Within DFT-r2SCAN, K2 Na3 O10 P3 [C2/c] is found to have a mean Bader charge (K) of 0.87 e, a mean Bader charge (Na) of 0.90 e, a mean Bader charge (P) of 3.84 e and a mean Bader charge (O) of -1.60 e.